Mg2CdZn3O6 [Cm], neutral O vacancy (site 6 of 6), 24-atom cell, from the pure elements / PBE / formation energy: 4.3 eV
C40 niobium disilicide / rSCAN / DOS within ~0.2 eV of EF: 0.364 states/eV per atom
Zn3Pb2SiCl18, sheet / rSCAN / E_vac − E_VBM: 8.1 eV
Bi2Te2S [R3m], 2D sheet, 2-layer stack / PBE+D3(BJ) / average electron effective mass: 0.12 m_0
ordered In0.5Ga0.5Se [R3m] / LDA / elastic constant C33: 41.22 GPa / elastic constant C44: 13.52 GPa / ν (Hill average): 0.261
ScCd3, (0001)-cut slab, about 7 Å thick, with zinc in place of the outermost cadmium / PBE (remark: doubtful) / DOS within ~0.2 eV of EF: 0.700 states/eV per atom
GaPN2O [Cm], (010) surface, 13.2 Å film / PBEsol / specific surface energy: 2.2 J/m2
TiCrAlC [P-3m1], (10-10) surface, 5.1 Å film / r²SCAN (remark: doubtful) / calculated bandgap: 0.0 eV
Hg2STe [R3m] / Stillinger-Weber (force field) / volume: 29 Å³ per atom
CdHgZn3S5 [R3m], (11-20) facet, 3.9 Å slab / PBEsol / calculated bandgap: 2.3 eV
PtPdGeSi [Pmc21], (010) facet, 12.2 Å slab / r²SCAN / calculated bandgap: 0.0 eV
ordered Ge0.25Si0.75O2 [Cmmm], neutral missing O atom (v(O)) (site 3 of 3), 24-atom simulation cell, with respect to the elemental phases / PBEsol / formation energy: 4.9 eV
ordered Mg0.5Zn0.5Cl2 [P2/m] / LDA / calculated minimum direct band gap: 4.143 eV
Sr2HfSnO6 [I4/m], neutral missing O atom (v(O)) (6-fold site), 30-atom simulation cell, with respect to the elemental phases / PBEsol / formation energy: 5.2 eV
In2Hf2O7 [C2/m] / PBE / formation enthalpy: -2.5 eV atom⁻¹
VWGe2Si2 [P4/mmm] / r²SCAN / calculated bandgap: 0.0 eV
yttrium monoaluminate (YAlO3) [R3], neutral interstitial Li atom (Li(i)), 40-atom host supercell / PBE / cell spin magnetic moment: 1 Bohr magnetons / largest on-site spin moment: 0.261 Bohr magnetons
TaWMo2S8 [P-6m2], neutral S-on-Mo antisite defect (S(Mo)), 36-atom host supercell / r²SCAN / DOS within ~0.4 eV of EF: 0.270 states/eV per atom
monoclinic HfO2 [P21/c], neutral O vacancy (4-fold site), 24-atom cell, O-rich / AM05 (remark: doubtful: it includes the strain energy of another functional's geometry) / formation energy: 6.5 eV
Re2MoO9 [Cmmm] / PBEsol / a-axis length: 7.345 Å / b-axis length: 12.78 Å / cell parameter along the c axis: 3.770 Å
CoNiSi2 [P21], (001) surface, 8.9 Å film / PBEsol / DOS within ~0.2 eV of EF: 0.493 states/eV per atom
Ti6CN5 [P-1], neutral missing N atom (v(N)) (site 3 of 3), 24-atom simulation cell, with respect to the elemental phases / PET-MAD-S 1.6 (machine-learned potential) / formation energy: 2.9 eV
PtNiSi2 [Pm], neutral missing Si atom (v(Si)) (next to 2 Ni, 4 Pt and 4 Si), 24-atom host supercell / r²SCAN / average outward displacement of the defect's nearest neighbors: -0.035 Å / largest displacement of a host atom: 0.217 Å
Al5BN6 [R3] / HSE06@PBE / calculated largest spacing between adjacent energy levels near the Fermi level: 5.778 eV / calculated ε(lowest unoccupied) − ε(highest occupied): 5.778 eV